Calculations on K3TaNbSbO9 (#38) with PBE (remark: doubtful: it includes the strain energy of another functional's geometry) yield an alloy formation enthalpy from the Cmmm parent compounds K3TaNb2O9 and K3TaSb2O9 of -14.21 meV atom⁻¹.